Simulation summary

1. free-standing Hf0.5Zr0.5O2 slab (parent phase: polar orthorhombic Pca21, orientation: (100), cation layers: 6), polar axis c, Hf and Zr in alternate planes, 1×2 cell, bare, doped with 1 Ge for Hf per 51 Å² cell, dopants in the middle layers: one-shot HSE06 on r²SCAN+rVV10 orbitals and geometries (remark: not checked against measurements; includes the doped film's leaving its phase) solution energy (taking up rutile GeO2 and giving off monoclinic HfO2) -0.011 eV per Ge
2. free-standing ZrO2 slab (parent phase: polar orthorhombic Pca21, orientation: (001), cation layers: 6), polar axis: c, cell: 1×2 (53 Å²), adsorbates per cell: 2 OH⁻ on the positive face and 2 H⁺ on the negative, doping per cell: 1 Ge_Zr, dopant position: outermost cation layer of the negative face: PBEsol on r²SCAN+rVV10 geometries (remark: not checked against measurements) solution energy (taking up rutile GeO2 and giving off monoclinic ZrO2) -0.730 eV per Ge